Simulation summary

a Si dangling bond bonded to two C atoms and one N atom near the interface between nitrided SiO2 and 4H-SiC(11-20) (0.6 Å into the 4H-SiC from interface 1, total charge 0, reaction: Si-H + H′2 → Si-H′ + HH′) was studied in HSE06 (remark: one path at one site in one model; an end point may not be fully relaxed; the path dips below its start; this method missed its lab check), where its forward barrier equals 2.13 eV and its reaction energy (final less initial state) equals 0.33 eV. a near-interface Ge dangling-bond defect backed by one Ge and two O in GeO2 on Ge(001) (model 2) (1.1 Å into the amorphous GeO2 from interface 1, total charge 0, reaction: Ge• + H2O → Ge-OH + H) was studied in LC-ωPBE (remark: one path at one site in one model; the released atom ends up bonded, not free; an end point may not be fully relaxed; may include a change elsewhere in the stack; more than one step, with one saddle converged; the path dips below its start; not checked against measurements), where its forward barrier equals 1.20 eV.